{"formula": "AlAg", "sg": "C2/m", "case": "-0.5% biaxial strain in the (100) plane", "xc": "optB88-vdW", "average DOS within approximately ±0.2 eV of the Fermi level [states/eV per atom]": 0.366, "mean Fermi speed [10⁵ m/s]": 9.560}
{"formula": "ordered Sn0.25Si0.25Ge0.5", "sg": "Fmm2", "case": "+2% biaxial strain in the (001) plane", "xc": "optB88-vdW", "average DOS within approximately ±0.2 eV of the Fermi level [states/eV per atom]": 0.077, "strain energy [meV/atom]": 6.321, "average in-plane stress (tensile positive) [GPa]": 1.707}